ReSbO6 (Ima2) / r2SCAN meta-GGA / formation energy: -1.5 eV/atom